First-principles data

crystal; space group; system; functional; result
rhombohedral CdZnSeTe; #160; +1.6% biaxial strain in the (10-10) plane; LDA; "strain energy 3.561 meV atom⁻¹; mean in-plane stress σ∥ (positive = tensile) 1.293 GPa"
B19 TiAu; Pmma; -; PET-OMat-S (machine-learned potential); lowest optical phonon frequency at Γ (imaginary shown as negative) 68.57 1/cm